| compound | space group | case | functional | remark | result |
|---|---|---|---|---|---|
| amorphous InGaZnO$_4$ | - | In atom (bonded to 6 O; 2.94 Å from the defect) at interstitial H (charge +1; as a hydroxyl; nearest metals Ga at 2.3 Å, In at 2.6 Å, Ga at 2.6 Å, Zn at 2.7 Å and Ga at 2.9 Å) | LAK on r2SCAN geometries | such values missed their lab check, which had only other elements; a learned potential made the glass | quadrupole coupling C_Q of ¹¹⁵In -148 MHz |
| reactant complex of the gas-phase protolysis MoH2Cp2 + HCl → MoHCp2Cl + H2 | - | singlet | PW6B95-D3(BJ)//ωB97X-D3(BJ) | not checked against measurements | enthalpy at 298 K relative to the separated reactants -32.8 kJ/mol |
| [Ru(C$_2$H$_2$O$_2$S)(H$_2$O)$_4$]⁺ in aqueous solution | - | octahedral, doublet, ligand bound by 1 carboxyl O and 1 thiol S; ligand, in any protonation state: thioglycolate | ωB97M-V/SMD//B3LYP-D4 with no outer waters | - | HOMO energy -8.572 eV; LUMO energy (may be a diffuse state) -1.094 eV; continuum solvation energy -411.2 kJ/mol; dipole moment (about the center of mass) 17.89 D |
| GaAs (gallium arsenide) | F$\bar{4}$3m | oxygen on the arsenic sublattice at the Ga-core 30° Shockley partial dislocation, Burgers vector 1/6⟨112⟩, line along ⟨110⟩, glide plane (111), core structure: glide set, with its core atoms paired along the line, one defect per 16.0 Å of line | DFT (r2SCAN) | this method missed its lab check in Si; includes the potential of a charged line, which depends on the cell | binding energy to the dislocation (positive if they attract, charge +1) 0.95 eV; binding energy to the dislocation (positive if they attract, charge -1) 0.82 eV |
| AlI$_3$ adsorbed on the (110) facet of Al$_3$Ta with Al as the terminating layer | - | - | rev-vdW-DF2 | - | shortest bond from adsorbate Al to surface Ta 2.68 Å; shortest bond from adsorbate Al to surface Al 2.93 Å; shortest bond from adsorbate I to surface Al 2.92 Å; longest Al-I bond length within the adsorbate 2.74 Å |
| freestanding (010)-oriented nonpolar Pbcn HfO$_2$ thin film with a thickness of 5 cation layers | - | indexed on a 4.9 × 5.7 × 5.2 Å cell, bare | one-shot HSE06 on r2SCAN+rVV10 orbitals and geometries | not checked against measurements | surface energy (mean of both faces) 1.42 J/m²; energy relative to the bulk monoclinic (P21/c) phase 516.4 meV per cation; energy of the crystal that it was cut from relative to the bulk monoclinic (P21/c) phase 65.4 meV per cation |
| gaseous BCl2(NSi2H6) | - | NSi2H6: disilylamido | PBE0-D3(BJ) | - | dipole moment 1.55 D; HOMO energy -8.49 eV; calculated HOMO-LUMO gap 7.72 eV; zero-point energy 169.5 kJ/mol; standard entropy at 298 K 387 J/(mol K); harmonic wavenumber of the strongest infrared band 1342 cm-1 |
| isolated Cu adatom on Mo(110) whose top layer contains Cr at a fraction of 1/4 | - | - | DFT-PBEsol | the added element's arrangement is assumed | distance to the nearest Mo atom (at the easiest hop's saddle) 2.46 Å; height above the clean surface's outermost atom (at the easiest hop's saddle) 2.02 Å; Bader charge (at the easiest hop's saddle) -0.22 e; magnitude of its Hirshfeld spin moment (at the easiest hop's saddle) 0.00 μB |
| one Zn atom on free-standing monolayer 1H-WSe2 with one Se vacancy in the upper face | - | - | RPBE on r2SCAN+rVV10 geometries | not checked against measurements | barrier to pass through the sheet from its deepest site 4.28 eV |
| acid hydrolysis of the Si–N bond in the silicon nitride cluster model Si(NHSiH$_3$)$_2$F-NHSiH$_3$ by H$_3$O⁺ in aqueous solution | - | 3 further explicit waters, etchant at 1 mol/L, associative path | PBE0-D3(BJ)/SMD//B3LYP-D4 | this method missed its lab check | Gibbs energy of the reactant complex relative to the separated reactants (25 °C) 28.8 kJ/mol; Gibbs energy of the first transition state relative to the separated reactants (Si-O forms, 25 °C) 49.2 kJ/mol; Gibbs energy of the first intermediate relative to the separated reactants (adduct, 25 °C) 28.7 kJ/mol; Gibbs energy of the second transition state relative to the separated reactants (H transfer, 25 °C) 38.0 kJ/mol; Gibbs energy of the second intermediate relative to the separated reactants (adduct, 25 °C) 25.3 kJ/mol; Gibbs energy of the third transition state relative to the separated reactants (H transfer, 25 °C) 32.3 kJ/mol |
| gaseous AlF(NH2)2 | - | name: diamidofluoroaluminium | binary-encounter-Bethe (BEB) theory on Hartree-Fock orbitals with an ωB97M-V threshold | not checked against measurements | total electron-impact ionization cross section at 70 eV 8.22 Å²; total electron-impact ionization cross section at 100 eV 8.24 Å²; total electron-impact ionization cross section at 200 eV 6.83 Å²; total electron-impact ionization cross section at 500 eV 4.16 Å²; total electron-impact ionization cross section at 1000 eV 2.56 Å² |
| the gas-phase reaction SiH3Me + HF → SiH2MeF + H2 | - | - | CCSD(T)//PBE0-D3(BJ) | not checked against measurements; the barrier from the reactants' complex may be much higher | activation enthalpy at 298 K (one step, from separated reactants) 132.9 kJ/mol |
| EtOH adsorbed on fluorinated rutile SnO2(110), with 4.7 terminal F and 4.7 bridging F per nm² | - | coverage 0.78 per nm², intact | HSE06-D3//r2SCAN+rVV10 | not checked against measurements; depends on the slab's thickness | adsorption energy (negative if bound) -0.82 eV |
| dissociative electron attachment to gas-phase H$_2$CN yielding H⁻ and HCN | - | parent molecule: methaniminyl radical | B2GP-PLYP-D3(BJ)//ωB97X-D3(BJ) | not checked against measurements | thermochemical threshold energy at 0 K 0.50 eV |
| NiSi (nickel monosilicide) | Pnma | free-standing (010) slab, 1.84 nm thick,, 11 atomic layers, with 3.5 O atoms/nm² adsorbed in an ordered layer on the top face | RPBE on rescaled r2SCAN geometries | - | density of states at the Fermi level (per atom of the conductor) 0.353 states/(eV atom) |
| fourth transition state in the aqueous cleavage of the Si-N bond of Si(NH2)3-NHSiH3 (a cluster model of silicon nitride) by HF with HCl | - | 3 further explicit waters, etchant at 1 mol/L, its parts already together, associative path; at this point: H transfer | B3LYP-D4/C-PCM | - | Si-N distance (bond to the leaving group) 1.883 Å; magnitude of the imaginary frequency 469 cm-1 |
| dissociative electron attachment to gas-phase AlH(OH$_2$) yielding H⁻ and Al(OH$_2$) | - | - | B2GP-PLYP-D3(BJ)//ωB97X-D3(BJ) | not checked against measurements; a structure keeps a stray imaginary mode | thermochemical threshold energy at 0 K 2.50 eV |
| amorphous SiO2 with 4.1 OH per nm² | - | etch step (*O)3SiF + CH2F2(g) → (*O)2SiF2 + *OCH2F (CH2F2 breaking the Si-O back bond), at the Si that starts bonded to F at 1.58, O at 1.60, O at 1.61 and O at 1.63 Å, whose 1.63 Å bond breaks, 1.45 nm² cell | r2SCAN+rVV10 | one patch of a glass that a learned potential made; one site of one small amorphous model; the reference surface relaxed to a lower form; the surface is metastable, as it has a lower form; charges from the smooth valence density | Bader charge of the reacting O atom at the transition state -1.53 e; Bader charge of the reacting Si atom at the transition state 3.28 e; Bader charge of the reacting C atom at the transition state 0.82 e; Bader charge of the reacting F atom at the transition state -0.82 e |
| dissociative electron attachment to gas-phase GeCl$_4$ yielding Cl⁻ and GeCl$_3$ | - | - | ωB97M-V//ωB97X-D3(BJ) | not checked against measurements | thermochemical threshold energy at 0 K 0.18 eV |
| the gas-phase dissociative ionization e⁻ + SiMe2(NEtMe) → SiMe2 + NEtMe⁺ (rearranged) + 2 e⁻ | - | - | CCSD(T)//ωB97X-D3(BJ) | not checked against measurements | thermochemical threshold energy at 0 K 8.11 eV |
| amorphous TiO$_2$ film surface with an areal OH density of 4.1/nm² | - | MoO2Cl2 adsorbed on a full inhibitor layer of acetic acid (bound by AcOH + OH* → C2H3O2* + H2O; 4.1 per nm²), less one molecule per cell,, 1.46 nm² cell | transition-state theory on ωB97M-V//r2SCAN+rVV10 | not checked against measurements; one patch of a glass that a learned potential made; with estimated vibrations | Arrhenius activation energy of molecular desorption (400 °C) 0.96 eV; log10 of the rate constant of molecular desorption in s⁻¹ (250 °C) 8.6; log10 of the rate constant of molecular desorption in s⁻¹ (400 °C) 10.7; log10 of the rate constant of molecular desorption in s⁻¹ (550 °C) 12.0 |
| the reactant complex of the gas-phase abstraction Mo(N(CH3)2)4 + OH → Mo(CH3NCH2)(N(CH3)2)3 + H2O | - | doublet | ωB97X-D3(BJ) | - | entropy at 298 K and 1 bar relative to the separated reactants -144.8 J/(mol K); Mo-O distance (additional bond between the two reactants) 2.00 Å; Mo-O Mayer bond order (additional bond between the two reactants) 1.02; total Hirshfeld charge on the first reactant's atoms 0.27 e; net spin population on the first reactant's atoms 0.93 |
| H-covered Si(001)-2×1 with rebonded SB steps | - | reaction Si2H6(g) + H* → Si2H5* + H2(g) (exchange with a surface group; the molecule's Si atom gives one of its own H atoms to the leaving group, and takes the surface's) at a surface Si atom that is rebonded to a step, 4.73 nm² cell | RPBE//r2SCAN+rVV10 | not checked against measurements | adsorption energy before reaction (negative if bound) 0.35 eV; reaction energy (from the separated reactants to the separated products) 0.16 eV; reaction energy (from the separated reactants to the adsorbed products, before desorption) 0.22 eV; desorption energy of the gaseous product -0.06 eV |
| monoclinic P21/c ZrO$_2$ co-doped with Ba (3.12%) and Ta (6.25%) on the cation sublattice | - | stress-free, one quasi-random Zr29Ta2BaO64 cell | DFT (r2SCAN) | - | mean static permittivity (at fixed strain) 21.6; lowest principal static permittivity (at fixed strain) 17.3; middle principal static permittivity (at fixed strain) 23.0; highest principal static permittivity (at fixed strain) 24.5 |